Relaxed structures from a DFT study of a free-standing (001) film of 6 cation layers cut from antipolar orthorhombic (Pbca) HfO2; indexed on a 10.0 × 5.2 × 5.0 Å cell, bare, doped with 2 N for O and 1 O vacancy per 52 Å² cell

They can include metastable forms, forms that only their symmetry keeps from distorting, and reference structures, such as a clean host or a free molecule. Many lattices were held, and may come from another functional. Learned potentials proposed many of the starting structures, and made any amorphous part.

A film (24 Hf, 2 N and 45 O atoms), relaxed in r2SCAN+rVV10:
71
Lattice="5.2154 0 0 0 9.9764 0 0 0 30.5" pbc="T T F"
O 1.603 2.039 7.02
O 4.21 2.947 7.018
Hf 5.167 1.522 7.976
Hf 2.56 3.463 7.977
O 3.873 0.021 8.772
O 1.266 4.963 8.777
O 3.767 5.122 8.869
O 1.159 9.838 8.864
O 1.068 2.437 9.478
O 3.677 2.546 9.475
Hf 2.492 0.893 10.03
Hf 5.099 4.09 10.035
Hf 2.478 6.077 10.119
Hf 5.087 8.883 10.116
O 0.658 7.063 10.643
O 3.263 7.899 10.637
O 4.056 0.23 11.36
O 1.447 4.755 11.367
O 3.914 5.244 11.404
O 1.307 9.72 11.397
O 2.063 2.049 12.029
O 4.669 2.941 12.028
Hf 0.265 6.141 12.61
Hf 2.868 8.815 12.603
Hf 0.275 1.215 12.659
Hf 2.882 3.774 12.666
O 2.037 7.074 13.225
O 4.648 7.891 13.207
O 3.938 0.23 13.871
O 1.334 4.757 13.883
O 4.063 5.226 13.91
O 1.454 9.741 13.895
O 0.736 2.089 14.556
O 3.343 2.898 14.56
Hf 2.518 6.116 15.131
Hf 5.123 8.835 15.1
Hf 2.514 1.133 15.173
Hf 5.123 3.855 15.187
O 3.352 7.882 15.731
O 0.737 7.082 15.757
O 4.061 0.218 16.39
O 1.452 4.744 16.4
O 3.945 5.216 16.432
O 1.328 9.738 16.405
O 2.041 2.072 17.078
O 4.652 2.891 17.075
Hf 2.866 8.768 17.621
Hf 0.258 1.13 17.682
Hf 2.874 3.823 17.69
Hf 0.306 6.196 17.659
O 2.098 7.023 18.224
O 4.625 7.882 18.366
O 3.908 0.237 18.903
O 1.354 4.747 18.918
O 4.097 5.21 18.939
O 1.434 9.713 18.915
O 0.673 2.078 19.602
O 3.3 2.879 19.611
Hf 2.442 1.094 20.122
Hf 5.12 3.863 20.139
Hf 2.61 5.922 20.31
Hf 4.983 8.961 20.289
N 1.177 7.413 20.825
N 3.795 7.467 21.338
O 1.076 0.068 21.469
O 3.597 0.105 21.459
O 1.261 4.816 21.456
O 3.946 4.834 21.532
Hf 0.095 6.346 22.195
Hf 2.241 8.546 22.18
O 1.175 7.452 23.482

A film (24 Hf, 2 N and 45 O atoms), relaxed in r2SCAN+rVV10:
71
Lattice="5.2154 0 0 0 9.9764 0 0 0 30.5" pbc="T T F"
O 1.531 2.112 6.992
O 4.138 3.021 6.989
Hf 5.095 1.595 7.947
Hf 2.488 3.536 7.949
O 3.801 0.092 8.737
O 1.192 5.033 8.752
O 3.692 5.194 8.845
O 1.085 9.907 8.829
O 3.604 2.618 9.447
O 0.994 2.507 9.451
Hf 2.42 0.962 9.993
Hf 5.024 4.162 10.009
Hf 2.4 6.15 10.094
Hf 5.015 8.95 10.082
O 0.58 7.13 10.61
O 3.185 7.974 10.595
O 3.984 0.302 11.324
O 1.37 4.828 11.346
O 3.838 5.317 11.38
O 1.235 9.793 11.36
O 1.994 2.12 12.002
O 4.598 3.014 12
Hf 0.205 1.285 12.621
Hf 2.808 3.851 12.639
Hf 0.183 6.202 12.595
Hf 2.799 8.882 12.562
O 4.582 7.969 13.14
O 1.97 7.135 13.184
O 3.879 0.294 13.837
O 1.258 4.814 13.869
O 3.978 5.293 13.893
O 1.389 9.808 13.852
O 0.676 2.156 14.525
O 3.282 2.956 14.521
Hf 5.074 8.881 15.048
Hf 2.459 1.194 15.122
Hf 2.401 6.219 15.106
Hf 5.042 3.902 15.152
O 0.586 7.087 15.634
O 3.267 7.981 15.665
O 4.037 0.294 16.369
O 1.353 4.78 16.408
O 3.816 5.263 16.405
O 1.269 9.809 16.364
O 2.056 2.119 17.027
O 4.59 2.931 17.069
Hf 2.9 8.956 17.559
Hf 0.295 1.223 17.672
Hf 2.787 3.917 17.66
Hf 0.132 6.127 17.671
O 1.837 7.227 17.954
N 4.305 7.74 18.554
O 1.472 9.728 18.917
O 4.017 0.365 18.953
O 1.434 4.942 19.026
N 4.063 5.012 18.996
O 0.936 2.202 19.481
Hf 2.831 6.518 19.57
Hf 5.158 3.807 20.242
Hf 2.53 1.033 20.296
Hf 5.134 8.955 20.253
O 3.483 2.755 20.473
O 1.352 7.353 20.906
O 3.978 7.335 21.113
O 1.226 0.001 21.493
O 3.726 9.791 21.482
O 0.221 4.69 21.961
Hf 2.43 8.348 22.364
Hf 5.033 6.526 22.66
O 3.361 6.962 23.511
O 0.849 7.948 23.466

A film (24 Hf, 2 N and 45 O atoms), relaxed in r2SCAN+rVV10:
71
Lattice="5.2154 0 0 0 9.9764 0 0 0 30.5" pbc="T T F"
O 1.51 2.004 7.009
O 4.119 2.917 7.016
Hf 5.077 1.492 7.972
Hf 2.463 3.434 7.966
O 1.171 4.942 8.746
O 3.779 0.003 8.783
O 3.669 5.105 8.838
O 1.065 9.817 8.878
O 0.976 2.418 9.464
O 3.578 2.529 9.476
Hf 2.394 0.874 10.041
Hf 5.006 4.075 10.002
Hf 2.387 6.063 10.094
Hf 4.985 8.863 10.124
O 0.554 7.036 10.608
O 3.169 7.879 10.636
O 1.355 4.732 11.331
O 3.955 0.207 11.378
O 3.822 5.213 11.367
O 1.209 9.689 11.417
O 1.964 2.016 12.015
O 4.58 2.91 12.034
Hf 2.785 3.747 12.628
Hf 0.163 6.136 12.569
Hf 2.777 8.815 12.631
Hf 0.178 1.18 12.672
O 1.954 7.041 13.149
O 4.56 7.88 13.21
O 1.238 4.742 13.838
O 3.967 5.198 13.849
O 3.847 0.225 13.906
O 1.356 9.717 13.942
O 0.656 2.077 14.55
O 3.249 2.877 14.543
Hf 2.437 6.129 15.041
Hf 5.033 3.83 15.115
Hf 5.007 8.812 15.149
Hf 2.411 1.14 15.21
O 0.656 7.037 15.679
O 3.175 7.924 15.651
O 3.863 5.204 16.349
O 3.935 0.255 16.439
O 1.418 4.708 16.355
O 1.17 9.763 16.482
O 4.625 2.917 17.041
O 2.007 2.054 17.167
Hf 0.237 5.977 17.554
Hf 2.755 8.896 17.622
Hf 2.878 3.848 17.714
Hf 0.138 1.206 17.806
O 4.424 7.743 17.903
O 1.664 7.279 18.51
O 1.396 4.745 18.912
N 4.072 5.277 18.951
O 1.406 9.813 19.001
N 3.959 0.054 19.091
Hf 5.21 8.455 19.572
O 0.715 2.16 19.701
O 3.379 2.897 19.66
Hf 2.499 1.177 20.135
Hf 5.099 4.008 20.213
Hf 2.588 5.947 20.282
O 3.808 7.61 20.903
O 1.228 7.655 21.061
O 1.209 5.01 21.44
O 3.921 5.091 21.617
O 2.453 0.368 21.915
Hf 0.07 6.582 22.4
Hf 2.666 8.431 22.518
O 4.313 7.998 23.402
O 1.637 7.07 23.491

A film (24 Hf, 2 N and 45 O atoms), relaxed in r2SCAN+rVV10:
71
Lattice="5.2154 0 0 0 9.9764 0 0 0 30.5" pbc="T T F"
O 1.496 2.065 7.004
O 4.102 2.975 7
Hf 5.058 1.547 7.957
Hf 2.454 3.488 7.962
O 3.765 0.042 8.741
O 1.158 4.982 8.77
O 1.049 9.856 8.835
O 3.658 5.142 8.861
O 0.959 2.456 9.464
O 3.57 2.567 9.457
Hf 2.385 0.91 9.999
Hf 4.989 4.111 10.026
Hf 2.365 6.097 10.111
Hf 4.981 8.898 10.089
O 0.548 7.08 10.626
O 3.149 7.924 10.6
O 3.949 0.252 11.327
O 1.335 4.776 11.366
O 3.805 5.268 11.398
O 1.2 9.745 11.365
O 1.957 2.071 12.024
O 4.561 2.964 12.007
Hf 0.165 1.235 12.629
Hf 0.155 6.15 12.614
Hf 2.758 8.825 12.564
Hf 2.777 3.8 12.656
O 4.55 7.921 13.136
O 1.939 7.08 13.201
O 3.834 0.239 13.832
O 1.228 4.758 13.898
O 3.947 5.243 13.913
O 1.35 9.761 13.853
O 0.631 2.104 14.549
O 3.251 2.904 14.534
Hf 5.041 8.825 15.034
Hf 2.416 1.151 15.122
Hf 2.369 6.136 15.14
Hf 5.006 3.861 15.186
O 0.549 7.026 15.63
O 3.241 7.914 15.669
O 4 0.249 16.336
O 3.773 5.192 16.43
O 1.225 9.749 16.362
O 1.318 4.714 16.467
O 2.019 2.043 17.07
O 4.559 2.89 17.094
Hf 2.869 8.907 17.527
Hf 0.23 1.176 17.653
Hf 0.08 6.111 17.655
Hf 2.765 3.82 17.778
O 1.79 7.195 17.951
N 4.268 7.726 18.559
O 3.953 0.295 18.878
O 1.434 9.683 18.917
N 4.027 5.073 18.981
O 1.374 4.897 19.092
O 0.763 2.083 19.552
Hf 2.768 6.514 19.573
O 3.299 2.806 19.888
Hf 2.485 0.989 20.2
Hf 5.073 3.799 20.165
Hf 5.128 8.943 20.225
O 1.224 7.348 20.917
O 3.853 7.322 21.12
O 3.816 9.933 21.391
O 1.317 9.873 21.542
O 5.121 4.645 21.93
Hf 2.662 8.4 22.417
Hf 0.081 6.56 22.546
O 1.706 7.016 23.459
O 4.246 7.933 23.5

A film (24 Hf, 2 N and 45 O atoms), relaxed in r2SCAN+rVV10:
71
Lattice="5.2154 0 0 0 9.9764 0 0 0 30.4" pbc="T T F"
O 4.478 2.632 6.997
O 1.924 1.651 7.778
Hf 2.923 3.365 7.994
Hf 0.01 1.259 8.23
O 3.974 9.678 8.622
O 1.157 9.363 8.777
O 1.426 4.45 9.019
O 3.94 4.85 9.048
O 3.743 2.295 9.477
Hf 2.505 0.507 9.75
O 0.896 1.87 10.116
Hf 5.124 8.545 10.16
Hf 2.544 5.777 10.304
Hf 5.174 3.763 10.365
O 3.309 7.628 10.516
O 0.746 6.795 10.746
O 4.01 0 11.204
O 1.38 9.576 11.359
O 1.485 4.503 11.637
O 3.991 5.085 11.596
O 4.397 2.69 12.053
Hf 0.182 0.984 12.539
Hf 2.894 8.792 12.681
Hf 0.302 6.056 12.816
Hf 2.974 3.772 13.083
O 4.655 7.815 13.19
O 2.068 7.027 13.31
O 1.653 2.188 13.4
N 3.973 0.242 13.804
O 1.409 9.704 13.917
O 4.069 5.249 14.101
O 1.375 4.757 14.195
O 3.83 2.81 14.731
Hf 2.538 1.185 15.096
Hf 5.092 8.992 15.181
Hf 2.529 6.282 15.278
Hf 0.041 3.916 15.664
O 0.701 7.247 15.807
O 3.339 8.024 15.872
O 4.039 0.42 16.445
O 1.345 9.913 16.443
N 1.579 2.558 16.57
O 3.948 5.311 16.576
O 1.452 5.163 16.662
O 4.389 3.027 17.397
Hf 0.239 1.339 17.725
Hf 2.808 8.982 17.733
Hf 2.674 3.967 17.827
Hf 0.18 6.462 17.783
O 1.971 7.303 18.421
O 4.6 8.194 18.396
O 1.348 0.009 18.997
O 3.79 0.494 18.982
O 1.165 4.977 19.041
O 3.92 5.455 19.06
O 0.596 2.32 19.67
O 3.118 3.134 19.82
Hf 2.377 1.301 20.298
Hf 4.954 4.117 20.282
Hf 4.987 9.304 20.35
Hf 2.376 6.102 20.392
O 0.951 7.655 20.93
O 3.57 7.76 20.937
O 3.674 0.351 21.537
O 1.024 5.065 21.55
O 1.159 0.2 21.608
O 3.749 5.231 21.649
Hf 5.049 6.733 22.427
Hf 2.453 8.672 22.435
O 1.489 7.25 23.381
O 4.089 8.149 23.403

A film (24 Hf, 2 N and 45 O atoms), relaxed in r2SCAN+rVV10:
71
Lattice="5.2154 0 0 0 9.9764 0 0 0 30.6" pbc="T T F"
O 1.6 1.97 6.99
O 4.208 2.872 7.003
Hf 5.17 1.448 7.952
Hf 2.557 3.388 7.96
O 1.263 4.892 8.753
O 3.764 5.046 8.843
O 1.164 9.765 8.845
O 3.874 9.926 8.752
O 1.073 2.362 9.451
O 3.675 2.47 9.462
Hf 2.491 0.817 10.016
Hf 5.1 4.013 10.01
Hf 2.481 5.995 10.103
Hf 5.085 8.801 10.082
O 0.655 6.989 10.638
O 3.271 7.818 10.606
O 4.059 0.134 11.344
O 1.447 4.664 11.336
O 3.921 5.153 11.372
O 1.299 9.627 11.384
O 2.062 1.945 12.005
O 4.681 2.834 12.018
Hf 2.881 3.678 12.633
Hf 0.276 6.066 12.597
Hf 2.864 8.742 12.576
Hf 0.28 1.11 12.654
O 2.066 6.972 13.141
O 4.565 7.748 13.32
O 1.366 4.655 13.849
O 4.101 5.099 13.839
O 3.936 0.129 13.852
O 1.474 9.617 13.923
O 3.329 2.776 14.52
O 0.7 1.947 14.563
Hf 5.13 3.717 15.105
Hf 2.609 6.104 15.06
Hf 2.525 1.023 15.189
Hf 5.043 8.827 15.184
O 0.939 7.125 15.567
O 3.86 4.948 16.247
O 1.358 4.804 16.332
N 3.714 7.51 16.37
N 3.959 0.169 16.457
O 1.284 9.669 16.502
O 1.931 2.076 17.106
O 4.603 2.901 17.148
Hf 0.068 6.259 17.23
Hf 0.12 1.119 17.645
Hf 2.765 3.805 17.615
Hf 2.808 8.87 17.736
O 1.447 7.312 18.309
O 3.921 5.382 18.693
O 1.263 4.866 18.798
O 3.825 0.462 19.021
O 1.238 9.924 19.121
O 3.732 7.932 19.466
O 3.203 3.119 19.645
O 0.552 2.349 19.908
Hf 2.446 6.259 19.867
Hf 5.009 4.179 20.037
Hf 2.301 1.384 20.188
Hf 4.865 9.377 20.488
O 1.277 7.77 21.012
O 1.209 5.173 21.304
O 3.897 5.514 21.3
O 3.486 0.477 21.577
O 1.024 0.314 21.767
O 4.082 8.103 22.133
Hf 0.178 6.576 22.276
Hf 2.252 8.887 22.438
O 1.329 7.569 23.61

A film (24 Hf, 2 N and 45 O atoms), relaxed in r2SCAN+rVV10:
71
Lattice="5.2154 0 0 0 9.9764 0 0 0 30.4" pbc="T T F"
O 1.564 2.212 7.004
O 4.165 3.111 6.983
Hf 5.124 1.689 7.952
Hf 2.529 3.629 7.957
O 3.832 0.173 8.716
O 1.112 0.016 8.813
O 1.23 5.118 8.793
O 3.741 5.273 8.874
O 3.649 2.702 9.441
O 1.026 2.595 9.463
Hf 2.46 1.046 9.975
Hf 5.057 4.243 10.053
Hf 2.439 6.223 10.113
Hf 5.05 9.039 10.079
O 3.214 8.05 10.59
O 0.65 7.237 10.681
O 4.02 0.395 11.294
O 1.274 9.895 11.33
O 1.407 4.932 11.404
O 3.867 5.423 11.423
O 2.04 2.242 11.986
O 4.633 3.128 11.998
Hf 2.799 8.929 12.54
Hf 0.262 1.402 12.589
Hf 0.25 6.286 12.649
Hf 2.852 3.941 12.689
O 4.568 8.04 13.089
O 1.888 7.318 13.48
O 3.909 0.381 13.753
O 1.448 9.951 13.778
O 4.066 5.36 13.944
O 1.328 4.912 13.962
O 0.67 2.202 14.529
O 3.301 3.033 14.56
Hf 5.066 9.11 14.941
Hf 2.503 1.256 15.138
Hf 5.086 3.951 15.232
Hf 2.549 6.113 15.314
O 3.73 7.771 15.639
N 3.995 0.262 16.307
O 1.314 9.783 16.253
O 1.375 4.707 16.487
N 3.93 5.215 16.576
O 1.517 7.201 16.843
O 1.983 2.069 17.084
O 4.622 2.859 17.231
Hf 2.905 8.782 17.327
Hf 0.22 1.068 17.618
Hf 2.838 3.78 17.737
Hf 0.127 5.985 17.838
O 4.338 7.68 18.337
O 1.421 9.494 18.79
O 3.92 0.09 18.856
O 1.32 4.61 19.036
O 3.95 5.015 19.188
O 0.68 1.814 19.709
O 3.245 2.653 19.845
Hf 2.476 0.796 20.127
Hf 5.106 8.758 20.058
Hf 5.063 3.577 20.234
O 0.838 6.869 20.287
Hf 2.447 5.511 20.646
O 3.684 7.298 20.934
O 1.357 9.433 21.406
O 3.872 9.852 21.392
O 1.101 4.387 21.618
O 3.916 4.693 21.77
Hf 5.169 6.249 22.173
Hf 2.863 8.358 22.428
O 1.865 6.64 22.628
O 4.417 7.609 23.417
